We ran r²SCAN on orthorhombic BaPtGa4 (Pmma, no. 51) and found that its nearest neighbours (Pt–Ga) is 2.40 Å and its nearest neighbours (Ba–Ga) is 3.39 Å.
We ran r²SCAN+rVV10 on monoclinic La4GaSeS2 (P2/m, no. 10) and found that its nearest neighbours (La–S) is 2.97 Å, its nearest neighbours (La–Ga) is 3.03 Å and its nearest neighbours (La–Se) is 3.06 Å.
We ran r²SCAN on rhombohedral Mg16Al12P (R3m, no. 160) and found that its nearest neighbours (Mg–P) is 2.60 Å, its nearest neighbours (Al–Al) is 2.67 Å, its nearest neighbours (Mg–Al) is 2.85 Å and its nearest neighbours (Mg–Mg) is 2.97 Å.
When Nb2N3 (Pnma) is calculated with r²SCAN, the nearest neighbours (Nb–N) is 2.07 Å.
We ran r²SCAN on monoclinic KAu2F7 (C2/c, no. 15) and found that its nearest neighbours (Au–F) is 1.91 Å and its nearest neighbours (K–F) is 2.67 Å.
We ran r²SCAN+rVV10 on monoclinic Na2BaCeCl8 (P2/m, no. 10) and found that its nearest neighbours (Ce–Cl) is 2.71 Å, its nearest neighbours (Na–Cl) is 2.81 Å and its nearest neighbours (Ba–Cl) is 3.05 Å.
We ran r²SCAN+rVV10 on trigonal Ba3Te2S (P-3m1, no. 164) and found that its nearest neighbours (Ba–S) is 3.27 Å and its nearest neighbours (Ba–Te) is 3.47 Å.
When orthorhombic Na3OsBr8 (C222, no. 21) is calculated with r²SCAN+rVV10, the nearest neighbours (Os–Br) is 2.47 Å and the nearest neighbours (Na–Br) is 2.75 Å.
We ran r²SCAN on orthorhombic Ca3B2N4 (Immm, no. 71) and found that its nearest neighbours (B–N) is 1.33 Å, its nearest neighbours (Ca–N) is 2.47 Å and its nearest neighbours (Ca–B) is 2.53 Å.
When GeBr2 (Cmce) is calculated with r²SCAN+rVV10, the nearest neighbours (Ge–Br) is 2.81 Å.
We ran r²SCAN+rVV10 on NpI4Cl (I4/m) and found that its nearest neighbours (Np–Cl) is 2.68 Å and its nearest neighbours (Np–I) is 2.88 Å.
When CuPtO4 (P21/c) is calculated with r²SCAN+U, the nearest neighbours (Pt–O) is 1.94 Å and the nearest neighbours (Cu–O) is 1.98 Å.
We ran r²SCAN on hexagonal Ca3AuIn3Ge2 (P-62m, no. 189) and found that its nearest neighbours (In–Ge) is 2.83 Å, its nearest neighbours (Au–In) is 2.90 Å and its nearest neighbours (Ca–Au) is 3.08 Å.
We ran r²SCAN on orthorhombic ScIrH3 (Cmcm, no. 63) and found that its nearest neighbours (Ir–H) is 1.65 Å and its nearest neighbours (Sc–H) is 2.25 Å.
When HgAs (R-3m) is calculated with r²SCAN+rVV10, the nearest neighbours (As–As) is 2.47 Å and the nearest neighbours (Hg–Hg) is 3.35 Å.
When tetragonal La2IrGa10 (I4/mmm, no. 139) is calculated with r²SCAN, the nearest neighbours (Ga–Ga) is 2.44 Å, the nearest neighbours (Ir–Ga) is 2.55 Å and the nearest neighbours (La–Ga) is 3.24 Å.